Simulation summary

r2SCAN-D4//PBE0-D3(BJ) run on the gas-phase reaction GeCpCl3 → GeCl3 + Cp (remark: not checked against measurements) finished: DH_298 (bond dissociation enthalpy) = 227.7 kJ/mol
DFT-r2SCAN run on amorphous indium gallium oxide with an atomic In:Ga ratio of 1:1, O atom (neighbours In at 2.14 Å (which has 6 O), In at 2.17 Å (6 O), In at 2.21 Å (5 O), In at 2.22 Å (5 O); 3.46 Å from the defect) at an O vacancy holding one H (charge +1; as H on metal; the missing O was bonded to 4 In; nearest metals In at 2.2 Å, In at 2.3 Å, In at 2.4 Å, In at 2.5 Å and In at 3.7 Å) (remark: not checked against measurements; a learned potential made the glass; without the cell's charged background, about 0.2 eV higher per unit of positive charge; with the core hole its sign may differ) finished: initial-state contribution to the O 1s binding energy shift from the average over O atoms in the defect-free film = 0.45 eV, initial-state O 1s core-level binding energy shift relative to the same atom in the defect-free structure = 0.70 eV
transition-state theory on rev-vdW-DF2//r2SCAN+rVV10 run on bare W(110), reaction OctSH → C8H17S* + H* (by S-H scission; OctSH = 1-octanethiol), 1.48 nm² cell, gas at 10 Pa (remark: this method missed its lab check on sticking probabilities; crowded by its periodic images) finished: Arrhenius activation energy of the reaction from the adsorbed state at 250 °C = 0.23 eV, log k (base 10, k in s⁻¹) for the surface reaction from the adsorbed state at 250 °C = 10.5, log10(k_−1/s⁻¹) for the reverse step at 250 °C = -3.7, log10 of the fraction of impinging molecules that react at 250 °C = 0.0
DFT-r2SCAN run on B segregated at the Σ9 (221)[1-10] symmetric tilt grain boundary in fcc Rh, one solute atom per 0.87 nm² (remark: not checked against measurements; the host has moments that may be an artifact) finished: energy to move an interstitial solute from bulk Rh to the free surface, solute as found on cleavage (negative if bound) = -0.62 eV
HSE06 ΔSCF on r2SCAN geometries run on alpha-quartz SiO2 (P3221), interstitial Ir, charge -1, atom: Si with 4 O at 1.66 to 1.77 Å and 1 Ir at 2.28 Å, 2.3 Å from the defect (remark: such values missed their lab check; the frozen core may make Si's shifts 10 to 20% too large) finished: Si 2p core-level shift relative to the perfect crystal = -2.28 eV
rev-vdW-DF2 run on bond scission of adsorbed CH3CH(CH3)O that gives CH3C(CH3)O* and H* on nickel (111) (remark: not checked against measurements) finished: Δ_rE for separately adsorbed species = 0.26 eV
LDA + Kubo-Greenwood on PBEsol geometries run on iridium (Fm-3m), Al randomly substituted for Ir, 5.8 per 100 lattice sites, atoms at rest, averaged over directions (remark: not checked against measurements; spin-orbit coupling, which is left out, would probably raise it) finished: residual electrical resistivity = 23.3 μΩ-cm, concentration-normalised residual resistivity of the defects = 4.0 μΩ cm per % of sites
r2SCAN+rVV10 run on initially bare Cu(110), after adsorbing 2.8 F per nm², reaction 1/2 F2(g) → F(surface), 0.72 nm² cell (remark: this method missed its lab check) finished: average reaction energy from zero to this coverage = -3.46 eV, coverage-averaged reaction energy, 1.4 nm⁻² → this coverage = -3.46 eV
HSE06 + Boltzmann transport with a constant mean free path run on BaAg5 (P6/mmm), r2SCAN structure (remark: the same calculation in r2SCAN missed its lab check; a component's sign depends on the scattering that is assumed; so anisotropic that a polycrystal's value can lie far from the mean) finished: ordinary Hall coefficient for B ∥ a and ω_cτ ≪ 1 at 295 K (R_H < 0 for electrons) = -1.34 ×10⁻¹⁰ m³/C, low-field ordinary Hall coeff. (295 K, B ∥ c, n-type negative) = -6.92 ×10⁻¹⁰ m³/C, direction-averaged initial slope dρ_H/dB of the ordinary Hall resistivity at 295 K (negative if electron-like) = -3.20 ×10⁻¹⁰ m³/C
HSE06 + transition-state theory with a kT/h prefactor run on V_O near the a-SiO2/a-InGaZnO4 interface, model 2, 1.8 Å into the amorphous SiO2 from interface 2, total charge +1, reaction: H in the O vacancy → the vacancy + H on a nearby anion (remark: one path at one site in one model; not checked against measurements) finished: log10 of the zero-point-energy-corrected forward reaction frequency in Hz (s⁻¹) at 125 °C = -13.8, log10 of the zero-point-energy-corrected forward reaction frequency in Hz (s⁻¹) at 400 °C = -2.6, base-10 logarithm of the reverse rate constant (s⁻¹) including zero-point energy at 125 °C = 10.4, base-10 logarithm of the reverse rate constant (s⁻¹) including zero-point energy at 400 °C = 11.6
rev-vdW-DF2//r2SCAN+rVV10 run on hydroxylated m-ZrO2(-111) with 4.5 × 10¹⁴ bridging OH/cm², reaction Ru(tmm)(CO)3 → Ru(tmm)(CO)2* + CO (Ru(tmm)(CO)3 = tricarbonyl(trimethylenemethane)ruthenium) at a full inhibitor layer of butanethiol (bound by BuSH + OH* → C4H9S* + H2O; 3.0 per nm²), 1.33 nm² cell (remark: not checked against measurements; a spectator ligand has slipped on or left its metal; the separated products may be too high) finished: ΔE_r for non-interacting reactants going to non-interacting products = 1.55 eV
transition-state theory on HSE06-D3(BJ)//r2SCAN+rVV10 run on 2×1-reconstructed clean Si(001), reaction SiH2Cl2(g) → SiHCl2* + H* (dissociative adsorption; SiHCl2 goes to the P atom and H to the Si atom) at the two atoms of one dimer (bare Si and bare P), 2.36 nm² cell (remark: r2SCAN+rVV10 missed its lab check on barriers; a lower path may exist; its electronic state is in doubt) finished: decadic logarithm of the rate per available site in 1/s, from the gas phase over the barrier, at 1 Torr and 400 °C = 0.8, decadic logarithm of the rate per available site in 1/s, from the gas phase over the barrier, at 1 Torr and 600 °C = 1.0, decadic logarithm of the rate per available site in 1/s, from the gas phase over the barrier, at 1 Torr and 800 °C = 1.1, decadic logarithm of the rate per available site in 1/s, from the gas phase over the barrier, at 1 Torr and 1000 °C = 1.2, log10(k/s⁻¹) from the adsorbed state at 400 °C = 6.9, log10(k/s⁻¹) from the adsorbed state at 600 °C = 7.9
LAK on r2SCAN geometries run on amorphous 10:1:1 indium-gallium-zinc oxide, In atom (bonded to 6 O; 2.73 Å from the defect) at interstitial H (charge -1; as H on metal; nearest metals In at 1.8 Å, In at 2.7 Å, In at 2.7 Å, In at 3.1 Å and In at 3.1 Å) (remark: such values missed their lab check, which had only other elements; a learned potential made the glass; usually not the lowest form at this charge) finished: ¹¹⁵In quadrupolar coupling constant C_Q = 162 MHz
r2SCAN+rVV10 run on structurally rearranged OH-functionalized amorphous Al2O3 that has adsorbed 3.6 HCl molecules per square nanometer, 1.11 nm² cell (remark: a rebuilt layer, which a real surface needn't reach; from a provisional projection; one patch of a glass that a learned potential made) finished: mean ICOHP per H–O bond, added H with 1 O neighbours = -9.03 eV, avg. H-O bond order from ICOBI, added H on 1 O = 0.74
ωB97M-V/C-PCM//B3LYP-D4 run on aqueous cleavage of the P-O bond of PO(OH)2-OSi(OH)3 (a cluster model of phosphosilicate glass) by HF with H3O⁺, 3 further explicit waters, etchant at 1 mol/L, its parts already together, associative path (remark: this method missed its lab check) finished: ΔG‡ at 25 °C (maximum rise in G from the reactants or any prior minimum) = 99.7 kJ/mol, log10 of the per-bond transition state theory rate in s⁻¹ at 25 °C with 1 M preformed etchant complex = -4.7
DFT-PBEsol run on wurtzite ZnO with 41.7% Be on the cation sublattice, stress-free, one quasi-random Zn28Be20O48 cell (remark: not checked against measurements) finished: piezoelectrically stiffened longitudinal sound velocity along the c axis = 7.44 km/s